{"compound": "ThB12", "space_group": "Fm-3m", "method": "DFT-r2SCAN", "electrons per atom (filled shells, Th 6d)": 2.4, "band centre from the Fermi level (filled shells, Th 6d) [eV]": -4.96, "electrons per atom (filled shells, Th 5f)": 0.7, "band centre from the Fermi level (filled shells, Th 5f) [eV]": -2.77, "electrons per atom (filled shells, B 2p)": 2.3, "band centre from the Fermi level (filled shells, B 2p) [eV]": -4.92}
{"compound": "monoclinic MnCuP₂Se₆", "space_group": "C2", "method": "r2SCAN+rVV10", "electrons per atom (filled shells, Cu 3d)": 9.7, "band centre from the Fermi level (filled shells, Cu 3d) [eV]": -2.36, "electrons per atom (filled shells, Mn 3d)": 5.3, "band centre from the Fermi level (filled shells, Mn 3d) [eV]": -3.30, "electrons per atom (filled shells, P 3p)": 3.0, "electrons per atom (filled shells, Se 4p)": 4.5}
{"compound": "BaLaNi2", "space_group": "Amm2", "method": "DFT-r2SCAN", "electrons per atom (filled shells, Ni 3d)": 9.0, "band centre from the Fermi level (filled shells, Ni 3d) [eV]": -1.72}
{"compound": "tetragonal InZnMg₂", "space_group": "I4/mmm", "method": "DFT-r2SCAN", "electrons per atom (filled shells, Zn 3d)": 10, "band centre from the Fermi level (filled shells, Zn 3d) [eV]": -7.52, "electrons per atom (filled shells, In 5s)": 1.7, "band centre from the Fermi level (filled shells, In 5s) [eV]": -5.85, "electrons per atom (filled shells, In 5p)": 3.5, "band centre from the Fermi level (filled shells, In 5p) [eV]": -2.91}
{"compound": "monoclinic MnHf₂", "space_group": "C2/m", "method": "DFT-r2SCAN", "electrons per atom (filled shells, Hf 5d)": 3.1, "band centre from the Fermi level (filled shells, Hf 5d) [eV]": -1.79, "electrons per atom (filled shells, Mn 3d)": 5.6, "band centre from the Fermi level (filled shells, Mn 3d) [eV]": -2.88}
{"compound": "orthorhombic Ir₃Y₂Ge₅", "space_group": "Ibam", "method": "DFT-r2SCAN", "electrons per atom (filled shells, Ge 4p)": 2.8, "band centre from the Fermi level (filled shells, Ge 4p) [eV]": -4.06}
{"compound": "tetragonal InCuAu₂", "space_group": "I4̄m2", "method": "DFT-r2SCAN", "electrons per atom (filled shells, In 5p)": 2.5, "band centre from the Fermi level (filled shells, In 5p) [eV]": -4.18}
{"compound": "monoclinic K₂BF₆", "space_group": "Cm", "method": "DFT-r2SCAN", "electrons per atom (filled shells, K 3p)": 6.0, "band centre from the valence band top (filled shells, K 3p) [eV]": -9.73, "electrons per atom (filled shells, B 2p)": 0.8, "band centre from the valence band top (filled shells, B 2p) [eV]": -5.18, "electrons per atom (filled shells, F 2p)": 5.5, "band centre from the valence band top (filled shells, F 2p) [eV]": -2.30}
{"compound": "triclinic Tl₃Yb₈", "space_group": "P1̄", "method": "DFT-r2SCAN", "electrons per atom (filled shells, Tl 6p)": 2.4, "band centre from the Fermi level (filled shells, Tl 6p) [eV]": -1.71}
{"compound": "rhombohedral Ni₈YLa₃", "space_group": "R3m", "method": "DFT-r2SCAN", "electrons per atom (filled shells, Ni 3d)": 8.8, "band centre from the Fermi level (filled shells, Ni 3d) [eV]": -1.92}
{"compound": "rhombohedral ZrPa₃Cs₃Te₈", "space_group": "R3̄m", "method": "r2SCAN+rVV10", "electrons per atom (filled shells, Cs 5p)": 6.0, "band centre from the Fermi level (filled shells, Cs 5p) [eV]": -10.08, "electrons per atom (filled shells, Pa 6d)": 2.6, "electrons per atom (filled shells, Pa 5f)": 1.9, "band centre from the Fermi level (filled shells, Pa 5f) [eV]": -0.73, "electrons per atom (filled shells, Zr 4d)": 2.9}
{"compound": "orthorhombic InY₃Se₂", "space_group": "Immm", "method": "r2SCAN+rVV10", "electrons per atom (filled shells, Y 4d)": 2.1, "band centre from the Fermi level (filled shells, Y 4d) [eV]": -2.93, "electrons per atom (filled shells, In 5s)": 1.2, "band centre from the Fermi level (filled shells, In 5s) [eV]": -5.60, "electrons per atom (filled shells, In 5p)": 2.5, "band centre from the Fermi level (filled shells, In 5p) [eV]": -1.35}
{"compound": "tetragonal RuNb₂B₂", "space_group": "P4/mnc", "method": "DFT-r2SCAN", "electrons per atom (filled shells, Nb 4d)": 4.0, "band centre from the Fermi level (filled shells, Nb 4d) [eV]": -3.48, "electrons per atom (filled shells, Ru 4d)": 7.1, "band centre from the Fermi level (filled shells, Ru 4d) [eV]": -3.39, "electrons per atom (filled shells, B 2p)": 2.5, "band centre from the Fermi level (filled shells, B 2p) [eV]": -4.09}
{"compound": "monoclinic C₈H₅LiO₄", "space_group": "P2₁/c", "method": "r2SCAN+rVV10", "electrons per atom (filled shells, H 1s)": 0.6, "band centre from the valence band top (filled shells, H 1s) [eV]": -5.65, "electrons per atom (filled shells, C 2p)": 2.6, "band centre from the valence band top (filled shells, C 2p) [eV]": -4.57, "electrons per atom (filled shells, O 2p)": 4.8, "band centre from the valence band top (filled shells, O 2p) [eV]": -3.44}
{"compound": "orthorhombic SbO₂F", "space_group": "Pnna", "method": "DFT-r2SCAN", "electrons per atom (filled shells, F 2p)": 5.6, "band centre from the valence band top (filled shells, F 2p) [eV]": -4.30}
{"compound": "triclinic MoNb₂Ta₂Ti₄", "space_group": "P1̄", "method": "DFT-r2SCAN", "electrons per atom (filled shells, Ti 3d)": 2.8, "band centre from the Fermi level (filled shells, Ti 3d) [eV]": -1.29, "electrons per atom (filled shells, Ta 5d)": 4.1, "band centre from the Fermi level (filled shells, Ta 5d) [eV]": -1.76, "electrons per atom (filled shells, Nb 4d)": 4.4, "band centre from the Fermi level (filled shells, Nb 4d) [eV]": -1.61}